[rev-vdW-DF2] Mg3B2O2 [R-3m]: mass density = 3.14 g/cc, signed distance to the hull of all other phases (positive above) = 30 meV per atom, electronic DOS g(EF) = 0.11 per eV per atom
[DFT (r2SCAN)] LuCu2InTe4 [I-4]: magnetic moment = 0.00 μB/atom
[DFT (r2SCAN)] rutile stannic oxide [P4_2/mnm, No. 136], (100)-oriented surface: surface formation energy = 1.46 J/m2
[r2SCAN+rVV10] PbHfCl6 [C2/c, No. 15]: mass density = 4.58 g/cc, signed distance to the hull of all other phases (positive above) = 26 meV per atom, cohesive energy (E_coh) = 4.07 eV/atom
[Meep, on r2SCAN with the gap of G0W0 from r2SCAN] Al3Te5 [P2_1, No. 4], gap: G0W0, wavelength: 248, period: 100, width: 30, height: 150: wire grid polarizer contrast ratio at 248 nm = 44.8 dB, wire-grid transmittance T at λ = 248 nm = 35 %
[G0W0 from r2SCAN] V3B2 [P4/mbm, No. 127]: excited-electron lifetime at 2 eV from one-shot GW = 10.7 fs, G0W0 electron inelastic mean free path at 2 eV = 2.6 nm, G0W0 electron inelastic mean free path at 5 eV = 0.6 nm, quasihole lifetime at 2 eV from one-shot GW = 7.0 fs, G0W0 hole inelastic mean free path at 2 eV = 1.6 nm
[DFT (r2SCAN)] ScMnCo2 [Fm-3m, No. 225]: mass density = 6.83 g/cc, signed distance to the hull of all other phases (positive above) = 75 meV per atom, cohesive energy (E_coh) = 4.36 eV/atom, electronic DOS g(EF) = 0.58 per eV per atom
[hybrid DFT (HSE06)] Aurivillius-phase Bi2W2O9 [Pbcn, No. 60]: calculated bandgap energy = 3.59 eV [experimental value: Bi2W2O9 (aurivillius-like): band gap 3.0 eV]
[DFT (r2SCAN)] copper germanium telluride [Pnma, No. 62], (100)-oriented surface (remark: perhaps lowered by a distortion): surface formation energy = 0.20 J/m2
[hybrid DFT (HSE06)] PdPt2S3 [P4_2/mmc, No. 131]: calculated minimum direct band gap = 1.32 eV
[DFT (r2SCAN)] La6MgIn [P4/mmm, No. 123] (remark: the magnetic order is undecided): magnetic moment = 0.03 μB/atom
[r2SCANh] GaTa3N6 [Cmc21]: static k value = 33.3